Computed values

## clean Si(100)-p(2×2) with buckled dimers, recoil ejection of Si from the surface, kick 25° from the outward normal at a random open azimuth to the Si atom, which has 3 Si-Si bonds to the surface and is outermost, 1.18 nm² cell at 0 K, one trajectory after a recoil of 9.555 eV
r2SCAN molecular dynamics results
rise of the Si (at 79.77 fs): 3.53 Å
rise of the Si (at 104.48 fs): 4.02 Å